Simulation summary

formula & symmetry & system & functional & remark & result & measured \\
\hline
ZnAg3 & #194 & neutral Ag-on-Zn antisite, supercell of 24 atoms, under silver-rich conditions & PBEsol & - & formation enthalpy 0.04 eV & - \\
Hf4TaS6Te4 & #164 & - & r2SCAN+D3(BJ) & - & mean density of states in a window of roughly ±0.4 eV centred on E_F 0.329 states/eV per atom & - \\
ordered W0.25Mo0.75S1.5Se0.5 & #156 & Se-site N (site 2 of 2), dopant: N, 25% & PBE & doubtful & net μ_spin per cell 0.280 μ_B; largest on-site spin moment 0.136 μ_B & - \\
Ge2Si & P-1 & neutral Ge vacancy (site 2 of 4), 24-atom cell, Ge-rich & PET-MAD-S 1.6 (machine-learned potential) & - & formation enthalpy 3.00 eV & - \\
BiSbSeTe2 & - & neutral Te vacancy (next to 2 Bi and 1 Sb) in a sheet, 20-atom cell, from the pure elements & LDA & doubtful: it includes the strain energy of another functional's geometry & formation enthalpy 1.41 eV & - \\
NbWSe3Te & P3m1 & - & PBE+D3(BJ) & - & unit-cell parameter a 3.391 Å; c-axis length 13.01 Å & - \\
2H-SnS2 & P-3m1 & - & r2SCAN+rVV10 & - & cell volume per atom 23.1 Å3/atom & - \\
ZrTa2C3(010) & #71 & 9.1 Å thin film & PBE & - & vacuum work function 3.37 eV & - \\
ThSbSe & #129 & - & PBEsol & - & mean density of states in a window of roughly ±0.4 eV centred on E_F 0.612 states/eV per atom & - \\
InGa3Al2N6 & Cm & neutral N interstitial, 24-atom cell & PBE & - & computed largest energy gap near the Fermi level 0.622 eV; computed gap between the highest occupied and lowest unoccupied levels 0.622 eV & - \\
TaNb2N3(11-20) & #187 & 4.4 Å thin film & r²SCAN & - & γ_surf 3.31 J m-2 & - \\
iron(001) & #225 & 5.1 Å thin film & PBEsol & doubtful & vacuum work function 5.05 eV & Fe (Im-3m): work function 4.4 eV ((001) face, approximate value) \\
zinc-blende AlAs & F-43m & - & PBE & - & ε_s 11.6 & static permittivity 10.1 (zincblende, 300 K) \\
ordered Ga2S1.5Te1.5 & #8 & - & PBE+D3(BJ) & - & cell volume per atom 22.8 Å3/atom & - \\
ordered In0.25Al0.75 & #47 & - & PBE & - & mean density of states in a window of roughly ±0.4 eV centred on E_F 0.421 states/eV per atom & - \\
MgAl2 & #65 & neutral B interstitial defect, supercell of 36 atoms, under magnesium-rich conditions & PBEsol & doubtful: it includes the strain energy of another functional's geometry & formation enthalpy 1.00 eV & - \\
VSn2S6 & #12 & 2D sheet, 1-layer slab & PBE+D3(BJ) & - & mean density of states in a window of roughly ±0.2 eV centred on E_F 0.361 states/eV per atom; spin polarization ratio near the Fermi energy 97.26 %; largest on-site spin moment 0.984 μ_B & - \\
silver(II) oxide & #131 & Ag-site Li, dopant: Li, 12.5% & PBEsol & doubtful: the average over energy may be far from the value at the Fermi level itself, and can even change the other way & mean density of states in a window of roughly ±0.4 eV centred on E_F 0.443 states/eV per atom & - \\
ordered Ca0.75Sr0.25 & #221 & - & SevenNet-0 (machine-learned potential) & - & cell volume per atom 45.2 Å3/atom & - \\
Pb5Se3Te2 & C2/m & (100) surface, 19.4 Å film & HSE06 & - & ionization energy 5.03 eV & - \\
ordered Ga0.75Al0.25As0.5P0.5(010) & #8 & 9.8 Å thin film & r2SCAN+D3(BJ)-ATM & - & γ_surf 0.97 J m-2 & - \\
Li3AlGa2O6 & #12 & - & revPBE & - & bulk elastic modulus 123 GPa & - \\
Ti3Co3SiGe2 & #174 & - & PBEsol & doubtful: it includes the strain energy of another functional's geometry & mixing enthalpy with respect to P-62m TiCoGe and P-62m TiCoSi 4.195 meV per atom & - \\
Cu6In3ScGa2O12 & #162 & - & PBEsol & - & CBM effective mass 0.50 mₑ & - \\
cobalt(001) & #225 & 10.4 Å thin film & PBE & - & net magnetization 1.69 μ_B/atom & - \\
ordered PbS0.5Se0.5(11-20) & #166 & 8.6 Å thin film & PBE0@PBE & - & ionization energy 5.50 eV & - \\
PtNiTe2 & #164 & neutral Te-on-Pt antisite, 36-atom host supercell & PBE & - & mean outward displacement of first-shell atoms from the defect site 0.138 Å; largest displacement of a host atom 0.183 Å & - \\
ordered Si0.5Ge0.25Sn0.25(11-20) & #160 & H-terminated 8.2 Å slab & MACE-MPA-0 (machine-learned potential) & - & surface energy γ relative to the bulk crystal and gas-phase H2 0.125 J m-2 & - \\
In3AsSb2 & P3m1 & Se substituting for As, 1 in 4 & LAK & - & mean density of states in a window of roughly ±0.4 eV centred on E_F 0.110 states/eV per atom & - \\
HfNb2WO8 & Pmmm & - & PET-OMat-S (machine-learned potential) & - & cell volume per atom 12.5 Å3/atom & - \\
ordered ThSi0.5Ge0.5O4 & #119 & - & LDA & - & E_f -3.45 eV atom⁻¹ & - \\
Zr3CuAu3Pb2 & #189 & - & SevenNet-l3i5 (machine-learned potential) & doubtful: it relaxed to a cell whose proportions differ from the given one's by over 8% & mixing enthalpy with respect to P-62m Zr3Cu4Pb2 and P-62m Zr3Au4Pb2 -23.93 meV per atom & - \\